When Si2CO6 (space group C2) is calculated with PBE+D3 (remark: doubtful: it includes the strain energy of another functional's geometry), the enthalpy of formation is -2.16 eV per atom.